Computed values

2H-MoTe2 (P63/mmc) substitutionally doped with vanadium to 2.6×10²⁰ cm⁻³ (2% of the molybdenum sites), bulk layered structure, periodically repeated neutral impurities, r2SCAN+rVV10 lattice of the pure host, spin-orbit coupling not included
functional: LAK on r2SCAN+rVV10 geometries
remark: not checked against measurements
retained spectral weight (unfolded band, Fermi surface): 63 %
vanadium admixture in the band at the Fermi energy: 8.7 %
band weight on replaced host atom (undoped, at FS): 1.4 %

Cd-doped InAlP2 (P-4m2, 1.4×10²¹ cm⁻³, 12.5% of Al sites substituted), ordered alloy supercell, periodic charge-neutral doping, pristine r2SCAN lattice constants, SOC not included
functional: r2SCAN
remark: not checked against measurements; the band is ill-defined at some k-points
retained spectral weight (unfolded band, Fermi surface): 67 %
cadmium admixture in the band at the Fermi energy: 5.7 %
band weight on replaced host atom (undoped, at FS): 0.7 %